DFT results

DFT-PBEsol gives C49 zirconium disilicide (-3% (001) biaxial strain) (remark: without LO-TO splitting) a highest-frequency Γ mode without LO–TO splitting of 449 cm^-1.
DFT-PBEsol predicts that W₅Nb₂ (space group R3̄m, no. 166) (under biaxial strain of +1% in the (0001) plane, other dimensions fixed) (remark: without LO-TO splitting) has a highest-frequency Γ mode without LO–TO splitting of 238 cm^-1.
MACE-MPA-0 (machine-learned potential) gives PtV₇ (space group Im3̄m, no. 229) (remark: without LO-TO splitting) a highest-frequency Γ mode without LO–TO splitting of 291 cm^-1.
DFT-PBEsol predicts that Mg3Zn3S2Te4 (space group P3m1) (remark: without LO-TO splitting) has a highest-frequency Γ mode without LO–TO splitting of 373 cm^-1.
DFT-PBEsol predicts that CaRhP (space group P-6m2) (remark: without LO-TO splitting) has a highest-frequency Γ mode without LO–TO splitting of 382 cm^-1.
rVV10 gives BiTeF (space group P3m1, no. 156) (uniaxial strain ∥ [112̄0]: -0.8%) (remark: doubtful: it relaxed to a cell whose proportions differ from the given one's by over 8%; without LO-TO splitting) a highest-frequency Γ mode without LO–TO splitting of 166 cm^-1.
SevenNet-l3i5 (machine-learned potential) gives LaNiAl4Ge2 (space group R-3m) (remark: without LO-TO splitting) a highest-frequency Γ mode without LO–TO splitting of 282 cm^-1.
DFT-r2SCAN gives MgCdHg2Se4 (space group I-42m) (remark: without LO-TO splitting) a highest-frequency Γ mode without LO–TO splitting of 273 cm^-1.
DFT-HSE06 predicts that NbW3 (space group P42/mmc) (remark: without LO-TO splitting) has a highest-frequency Γ mode without LO–TO splitting of 295 cm^-1.
DFT-r2SCAN predicts that Zn₂CdTe₃ (space group Cc, no. 9) (+0.75% (001) biaxial strain) (remark: without LO-TO splitting) has a highest-frequency Γ mode without LO–TO splitting of 175 cm^-1.
PET-OMat-S (machine-learned potential) predicts that Hg₆S₄SeTe (space group P3m1, no. 156) (remark: without LO-TO splitting) has a highest-frequency Γ mode without LO–TO splitting of 255 cm^-1.
MACE-MPA-0 (machine-learned potential) predicts that Ga₃InP₂Sb₂ (space group C2, no. 5) (remark: without LO-TO splitting) has a highest-frequency Γ mode without LO–TO splitting of 331 cm^-1.